Calculations on SiIOCH(CH₃)₂ adsorbed on the Si/Ti-terminated Ti₅Si₃(0001) surface with rev-vdW-DF2 (remark: the program warned about an electronic state) yield a shortest bond from adsorbate O to surface Ti of 2.07 Å, a shortest bond from adsorbate Si to surface Ti of 2.44 Å, a shortest bond from adsorbate I to surface Ti of 2.87 Å, a C-C bond length within the adsorbate of 1.52 Å, a C-O bond length within the adsorbate of 1.47 Å and a O-Si bond length within the adsorbate of 1.75 Å.
With r2SCAN+rVV10, we obtain for MeOH adsorbed on fluorinated anatase TiO2(001), with 4.7 terminal F per nm² (associative (non-dissociative) adsorption at 0.78 nm⁻²) (remark: the real surface's reconstruction is left out) a shortest bond from adsorbate O to surface Ti of 2.06 Å, a shortest hydrogen bond (O-H···F, from the adsorbate's H to the acceptor) of 1.92 Å, a largest change in C-O bond length on adsorption of 0.023 Å, a largest change in O-H bond length on adsorption of 0.019 Å and a largest change in C-H bond length on adsorption of -0.009 Å.